When NbMo5W3 (#44) is calculated with SOGGA, the density of states within about 0.2 eV of the Fermi level is 0.463 states/eV per atom.

We ran HSE12s on Cu4Ag2PdIn3Sn2 (#6) ([001] axis strained uniaxially by +3%) and found that its density of states within about 0.4 eV of the Fermi level is 0.292 states/eV per atom.